Simulation summary

WMo3N4 [P-6m2], neutral Mo vacancy (site 1 of 2), 32-atom cell, from the pure elements; DFT (PBEsol); E_form: 1.28 eV
monoclinic Nb1 O8 Ta1 Y2 [C2], neutral yttrium vacancy defect (Vac_Y) (site 1 of 2), vs. pure elements, 24 atoms/cell; DFT-LDA (remark: doubtful: it includes the strain energy of another functional's geometry); E_form: 15.59 eV
Al4PAs2Sb [P-42m], neutral As-on-P antisite, 64-atom cell, from the pure elements; r2SCAN meta-GGA; E_form: 0.12 eV
rhombohedral zinc tin nitride (ZnSnN₂) [R3m], neutral tin vacancy defect (Vac_Sn), vs. pure elements, 28 atoms/cell; RPBE (remark: doubtful: it includes the strain energy of another functional's geometry); E_form: 4.52 eV
YRh2 [Fd-3m], neutral Rh vacancy, 24-atom cell, Y-rich; SevenNet-l3i5 (machine-learned potential); E_form: 0.75 eV
monoclinic ordered Ga₀.₇₅Al₀.₂₅N [Cm], neutral gallium vacancy defect (Vac_Ga) (site 2 of 3), vs. pure elements, 32 atoms/cell; DFT (PBEsol); E_form: 7.44 eV
hexagonal magnesium sulfide (MgS) [P6₃mc], neutral magnesium vacancy defect (Vac_Mg) (site 2 of 4), supercell of 48 atoms, under magnesium-rich conditions; revPBE (remark: doubtful: it includes the strain energy of another functional's geometry); E_form: 5.91 eV
trigonal Cd1 Pb2 S2 Se1 [P3m1], neutral selenium on the sulfur site (Se_S) (next to 3 Cd and 3 Pb), vs. pure elements, 24 atoms/cell; DFT-LDA; E_form: 0.25 eV
monoclinic Ag1 Al1 [Pm], neutral silver vacancy defect (Vac_Ag) (site 4 of 4), supercell of 32 atoms, under silver-rich conditions; PET-OMAD-S (machine-learned potential); E_form: 0.66 eV
orthorhombic Al4 Co2 Pt1 Ru1 [Cmmm], neutral cobalt on the platinum site (Co_Pt), 32-atom supercell at -1.5% (001) epitaxial strain ({100} in tetragonal indexing), pure-element chemical potentials; DFT (PBEsol); E_form: 1.04 eV
In2GaAlN4 [I-4], neutral O interstitial, 32-atom cell, from the pure elements; DFT-LDA (remark: doubtful: it includes the strain energy of another functional's geometry); E_form: 0.09 eV
MgZnGe2O6 [Pmc21], neutral Mg vacancy, 40-atom cell, from the pure elements; PET-OMat-S (machine-learned potential); E_form: 8.10 eV
rock-salt zirconium carbide, neutral carbon vacancy defect (Vac_C), supercell of 32 atoms, under carbon-rich conditions; DFT (PBE); E_form: 1.12 eV
trigonal C6 Si5 Sn1 [P3m1], neutral tin on the silicon site (Sn_Si) (site 1 of 5), vs. pure elements, 48 atoms/cell; PET-OMat-S (machine-learned potential); E_form: 2.63 eV
α-bismuth arsenate, neutral oxygen vacancy defect (Vac_O) (site 3 of 4), vs. pure elements, 24 atoms/cell; WC (remark: doubtful: it includes the strain energy of another functional's geometry); E_form: 1.36 eV
half-Heusler ZrCoBi, neutral cobalt vacancy defect (Vac_Co), vs. pure elements, 48 atoms/cell; RPBE (remark: doubtful: it includes the strain energy of another functional's geometry); E_form: 1.24 eV